DFT results

| compound | space group | theory | remark | alloy formation enthalpy from the Cm parent compounds Ga3AlO6 and In3AlO6 [meV atom⁻¹] |
|---|---|---|---|---|
| AlGaIn2O6 | Cm | r2SCAN meta-GGA | doubtful: the cell and its end members may not have kept one structure | 17.61 |